Simulation summary

[r²SCAN+rVV10//rev-vdW-DF2] adsorbed MoHO2Br on Mo(110) (remark: the same calculation in rev-vdW-DF2 missed its lab check; some starts fell apart, so it may be short-lived): formation energy referenced to solid Mo and gas-phase HBr, H2O and H2 = -4.83 eV
[RPBE//rev-vdW-DF2] reaction Ti(CH3)2Cp2* → Ti(CH3)Cp2* + CH3* on Al-terminated Al3Ti(110) (remark: it probably has a faster way to split; an earlier saddle may be higher; the reactant is unbound in this method, so this means little): reaction barrier measured from the adsorbed reactant = 0.22 eV
[r²SCAN ΔSCF on r²SCAN+rVV10 geometries] pristine (0001) facet of α-phase Al2O3, F atom (bonded to C, and to Al of the surface) of intact adsorbed hexafluorobutadiene, at a coverage of 0.73/nm² (remark: its lab check passed, but had no case like this): F 1s BE (vs. E_vac of the adsorbate-free surface, one-point calibration to experiment) = 693.32 eV
[HISS + one-dimensional multiphonon theory with HSE06 coupling] β-Si3N4 (P6_3/m), nitrogen–silicon divacancy, N site, CN = 3 (Si), d_avg = 1.73 Å, M = 3 μB (q = +2), 2 μB (q = +1) (remark: the same atoms are lower as another defect; the spin is unsure; a real capture probably passes through an excited state; such values missed their lab check badly, and real capture can be far faster): hole capture cross-section σp at 300 K via direct multiphonon emission, defect charge q = +1 before capture = 1.2e-18 cm²
[r²SCAN+rVV10] bare W(110) surface, reaction Ru(tmm)(CO)3 → C7H5O3Ru* + H* (by C-H scission; Ru(tmm)(CO)3 = tricarbonyl(trimethylenemethane)ruthenium) at a full inhibitor layer of (dimethylamino)trimethylsilane (bound by SiMe3(NMe2) → SiC5H14N* + ½ H2; 2.0 per nm²), less one molecule per cell,, A = 1.48 nm² per cell: interatomic distance between the reacting carbon and hydrogen atoms at the transition state = 1.53 angstrom, interatomic distance between the reacting hydrogen and tungsten atoms at the transition state = 1.80 angstrom, interatomic distance between the reacting carbon and tungsten atoms at the transition state = 2.22 angstrom
[r2SCAN] amorphous InGaZnO4, Ga atom (bonded to 4 O at 1.80 to 1.88 Å), defect-free, quenched sample 8 (remark: such values missed their lab check; a learned potential made the glass): C_Q (e²qQ/h) of ⁷¹Ga = -15.5 MHz, η (EFG) = 0.15
[scalar-relativistic r²SCAN] isolated system of one neutral phosphorus atom and one neutral strontium atom, sign convention: + for a positive Sr end, state: lowest found: dipole moment function μ(R) at R = 1.8 Å = 4.07 D, dipole moment function μ(R) at R = 2 Å = 6.78 D, dipole moment function μ(R) at R = 2.2 Å = 8.73 D, dipole moment function μ(R) at R = 2.4 Å = 7.38 D
[ωB97M-V//ωB97X-D3(BJ)] the gas-phase dissociative electron attachment e⁻ + Ti(OiPr)3 → Ti(OiPr)2⁻ + OiPr (remark: not checked against measurements): thermodynamic threshold energy at 0 K = 4.02 eV
[ωB97M-V/SMD//B3LYP-D4] Si–Si cleavage through H3PO4-assisted water attack on Si(SiH3)2(OH)-SiH3 (a molecular model of silicon) in aqueous solution, extra explicit H2O: 3, etchant: 1 mol/L, pathway: direct, no adduct (remark: this method missed its lab check; a structure keeps a stray imaginary mode): reactant complex (RC) electronic energy relative to infinitely separated reactants = -40.8 kJ/mol
[HSE06 on r²SCAN+rVV10 geometries] unsupported (001) nanosheet comprising 6 cationic layers of orthorhombic Pca21-Hf0.5Zr0.5O2, slab with 2 HF taken up per side in a 26 Å² cell, c as the polar axis, Hf planes alternating with Zr planes, positive/negative faces defined as cut (remark: not checked against measurements; the film left that phase as it relaxed, and what it became depends on the search): surface excess energy per unit area relative to the parent crystal and gaseous HF at 0 K, averaged over both sides = -1.091 J/m^2, relative energy (references: bulk monoclinic P21/c and free HF, 0 K) = -233.1 meV per cation
[transition-state theory on ωB97M-V//r²SCAN+rVV10] methylated amorphous SiO2 with 2.8 Si-CH3/nm² and 1.4 OH/nm² (model of SiOCH), reaction O-H* + RuCpEt(CO)2 → O-Ru(C5H5)(CO)2* + C2H6 (RuCpEt(CO)2 = dicarbonyl(cyclopentadienyl)(ethyl)ruthenium), in-plane cell area 1.45 nm², pressure of the gas 10 Pa (remark: r2SCAN+rVV10 missed its lab check on sticking probabilities; a lower path may exist; one patch of a glass that a learned potential made; the slab may have a lower form; with estimated vibrations): log10 k_fwd (k_fwd in s⁻¹, adsorbed reactant) at 250 °C = -0.7
[HSE06-D3(BJ)//r²SCAN+rVV10] amorphous MoO3 with 4.1 × 10¹⁴ OH/cm² (model of Mo native oxide), reaction [C6H6N]* + MoCl5 → Cl* + [C6H6N]MoCl4 at a full inhibitor layer of aniline (bound by aniline + OH* → C6H6N* + H2O; 2.7 per nm²), A = 1.46 nm² per cell (remark: not checked against measurements; one patch of a glass that a learned potential made): reaction energy with the products still adsorbed, referenced to the separated reactants = 0.06 eV
[PBEsol] otherwise H-passivated Si(001)-(2×1) surface, band of the Ge-H stretch of GeH2 bonded to two Si (the lower in wavenumber of 2 such; one mode per cell) at the reacting site before the step Cl* + H* → HCl(g) (with both atoms from the first of two neighbouring top atoms that aren't dimerised (SiH-Cl and GeH-H); each site atom also has an outer H), in-plane cell area of 2.4 nm² (remark: not checked against measurements; rough, from few k-points): absolute IR intensity A per cell (E ∥ surface, both directions summed) = 230 km/mol
[LDA on r²SCAN+rVV10 geometries] unsupported 8-cation-layer ZrO2 (110) slab cleaved from the cubic Fm-3m phase, before adsorption (remark: not checked against measurements): polymorph energy of the bulk from which the slab was cut, measured from the monoclinic (P21/c) bulk = 94.9 meV per cation
[optB88-vdW//rev-vdW-DF2] the reaction Al(iPr-amd)(C2H5)* → Al(iPr-amd)* + C2H5* on Al/Ni-terminated NiAl(110), iPr-amd: N,N'-diisopropylacetamidinate (remark: this method puts whole depositions too far uphill): reaction energy relative to isolated adsorbed species, without coadsorbate interactions = 0.41 eV
[LAK on r²SCAN geometries] amorphous InGaZnO_x (In/Ga/Zn molar ratio 1/1/4), O atom (bonded to 1 In, 1 Ga and 2 Zn; 3.00 Å from the defect) at an O vacancy holding one H (charge +1; as H on metal; the missing O was bonded to 1 In and 3 Zn; nearest metals Zn at 1.7 Å, Zn at 1.9 Å, In at 2.2 Å, Zn at 2.5 Å and Ga at 3.6 Å) (remark: such values missed their lab check; a learned potential made the glass): C_Q (e²qQ/h) of ¹⁷O = 2.56 MHz
[r²SCAN+rVV10] O vacancy near the a-HfO2/monolayer-WSe2 interface, 1.5 Å from interface 2 in a-HfO2, coordinated by 3 Hf (remark: one site in one model; one charge is only metastable; the same calculation in HSE06 missed its lab check): trap level Et(+1/0) measured from EV of the WSe2 monolayer = 1.62 eV
[r2SCAN] an O vacancy in amorphous In-Ga oxide (In:Ga = 3:1), 180-atom sample no. 4, Fermi level at the conduction band minimum, against ½O2 (remark: a learned potential made the glass; not checked against measurements): lowest defect formation energy over all sites, charge state +2 = 1.08 eV, lowest defect formation energy over all sites, charge state 0 = 2.27 eV
[HSE06] 4H-SiC, pair made of the N interstitial and the N interstitial, 4H polytype, charge -1, spin 1/2, about C1 symmetry, nucleus: Si with 4 C at 1.90 to 1.99 Å and 1 N at 1.97 Å, 1.97 Å from the atom with the most spin (remark: this charge is never the stable one; the isotropic part lacks core polarization): isotropic hyperfine interaction with the ²⁹Si nucleus = 23.0 MHz, ²⁹Si anisotropic HFCC A_aniso (A∥ = A_iso + 2A_aniso) = -2.28 MHz
[r2SCAN] amorphous InGaZnO_x (In/Ga/Zn molar ratio 3/1/2), Ga atom (bonded to 4 O; 3.52 Å from the defect) at an O vacancy holding two H (charge +2; as one H on metal and a hydroxyl; the missing O was bonded to 4 In; nearest metals In at 2.0 Å, In at 2.2 Å, In at 2.3 Å, In at 2.5 Å and Ga at 3.5 Å) (remark: not checked against measurements; a learned potential made the glass; includes a lasting rearrangement of the glass; without the cell's charged background, about 0.2 eV higher per unit of positive charge; with the core hole its sign may differ): Ga 1s XPS binding energy shift (initial-state approximation) referenced to the mean of all Ga sites in the defect-free film = 0.61 eV, Ga 1s binding energy shift without final-state effects, relative to the same atom in the absence of the defect = 0.10 eV
[HSE06] 2H-AlN, pair made of B at the Al position and a N vacancy defect, lowest-energy structure taken separately for each charge (remark: not checked against measurements): (+/0) CTL above the VBM = 4.63 eV, pressure coefficient of the (+1/0) charge transition level with respect to the valence band edge = -1 meV/GPa, d[EC − ε(+1/0)]/dP = 45 meV/GPa
[transition-state theory with Eckart tunneling on PBE0-D3(BJ)//ωB97X-D3(BJ)] gas-phase formation of NbHBr4 and SiH3SiH2Br from NbBr5 and Si2H6 via ligand exchange (remark: not checked against measurements): log10 rate constant (cm3 molecule-1 s-1, 100 °C, high-P limit) = -22.2, log10 rate constant (cm3 molecule-1 s-1, 200 °C, high-P limit) = -20.6, log10 rate constant (cm3 molecule-1 s-1, 300 °C, high-P limit) = -19.6, log10 rate constant (cm3 molecule-1 s-1, 400 °C, high-P limit) = -18.8
[r2SCAN] Re (P6_3/mmc), glide on (10-11) with slip vector 1/3[-12-10]: magnitude of the slip vector = 2.759 angstrom
[ωB97M-V/C-PCM//B3LYP-D4 with no outer waters and a literature proton hydration energy] [MoO2(O2)(H2O)2] = [MoO2(O2)(OH)]⁻ + H2O + H⁺ in water, ligand, in any protonation state: peroxide (remark: the same calculation in ωB97M-V/SMD missed its lab check): −log Ka at 25 °C = -7.4